Within HSE06, the (100) surface of Ba2CdAsBi (Cmc21, orthorhombic) (7.1 Å thin film) is found to have a theoretical smallest valence-to-conduction band gap at the same k-point of 0.623 eV.

Within r2SCAN, neutral Sn on the Sb site (SnSb) in Sn4Pd2Sb (R-3m, rhombohedral) (28-atom host supercell, chemical potentials taken from the elemental phases) is found to have a formation energy of -0.10 eV.

The (110) surface of VRu2Ga (Fm-3m) (4.2 Å film) was studied in r2SCAN, where its E_vac − EF equals 4.76 eV.

Within HISS+SOC, CrW (Imma, orthorhombic) is found to have a theoretical bandgap of 0.00 eV.

The (001) surface of CoHfSi2 (Cmcm, orthorhombic) (13.6 Å thin film) was studied in r2SCAN, where its electronic density of states near the Fermi level (within about 0.2 eV) equals 0.456 states/eV per atom.

Tl2PtCl4Br2 (I4/mmm) was studied in PET-MAD-S 1.6 (machine-learned potential), where its incompressibility equals 17 GPa.

Neutral Te on the Se site (TeSe) (site 2 of 2) in a sheet of Mo4S5Se2Te (supercell size: 36 atoms) was studied in r²SCAN+rVV10 (remark: doubtful), where its ionization potential equals 5.44 eV.

An I-on-Se substitution (ISe) (site 2 of 2) in In2ZnS2Se2 (P1, triclinic) (1 out of 10) was studied in r2SCAN, where its substitutional energy equals 1.51 eV.